First-principles data

MACE-MPA-0+D3(BJ) (machine-learned potential) run on WMoS2Se2 (P-3m1), Fe substituting for W, 1 in 6 finished: substitutional energy = 1.56 eV
DFT-PBE run on Y2ScGaN4 (R3m), Sn substituting for Ga, 1 in 4 (remark: doubtful: it includes the strain energy of another functional's geometry) finished: substitutional energy = 0.91 eV
PET-OMat-S (machine-learned potential) run on MgCd₂ZnO₄ (P3m1), point defect In_Cd (site 1 of 2), 1 out of 8 finished: substitutional energy = -0.68 eV
DFT-PBEsol run on Ti₅Ge₃ (P6₃/mcm), point defect Hf_Ti (8-fold site), 1 out of 20 finished: substitutional energy = 0.57 eV
PET-OMAD-S+D3(BJ) (machine-learned potential) run on AlBAs₂ (R3m), point defect S_As (next to 1 B), 1 out of 14 finished: substitutional energy = -1.55 eV
DFT-r2SCAN run on SnGe2Te3 (Cm), In substituting for Sn, 1 in 4 finished: substitutional energy = -0.08 eV
MACE-MPA-0+D3(BJ) (machine-learned potential) run on Mo₄SSe₇ (P3m1), point defect P_Se (site 3 of 7), 1 out of 21 finished: substitutional energy = 1.15 eV
SevenNet-l3i5 (machine-learned potential) run on InAlAsSb (P3m1), point defect Pb_In, 1 out of 9 finished: substitutional energy = 0.63 eV
MACE-MPA-0 (machine-learned potential) run on zinc blende CuCl, point defect Br_Cl, 1 out of 16 finished: substitutional energy = 0.25 eV
rev-vdW-DF2 run on zinc-blende SiGe (F-43m), Bi substituting for Si, 1 in 16 (remark: doubtful: it includes the strain energy of another functional's geometry) finished: substitutional energy = 1.40 eV
BLYP run on TaSiC₂ (P3m1), point defect In_Si (site 2 of 3), 1 out of 12 (remark: doubtful: it includes the strain energy of another functional's geometry) finished: substitutional energy = 2.50 eV
DFT-r2SCAN run on TiWAl6 (P4/mmm), Sc substituting for Ti, 1 in 4 (remark: doubtful: it includes the strain energy of another functional's geometry) finished: substitutional energy = 0.40 eV
PET-MAD-S 1.6 (machine-learned potential) run on TiN (I4/mmm), F substituting for N, under +0.75% of biaxial strain in the (001) plane, 1 in 16 finished: substitutional energy = -0.31 eV
PBE+D3(BJ) run on zinc blende CdSe (F4̄3m), point defect P_Se, 1 out of 16 (remark: doubtful: it includes the strain energy of another functional's geometry) finished: substitutional energy = 2.01 eV
SevenNet-0+D3(BJ) (machine-learned potential) run on MgZnO₂ (R3̄m), point defect F_O, -1.5% (0001) biaxial strain ({111} of the parent cubic lattice), 1 out of 26 replaced finished: substitutional energy = 1.24 eV
DFT-PBEsol run on ZrTaC₂ (R3̄m), point defect N_C, 1 out of 14 finished: substitutional energy = -1.64 eV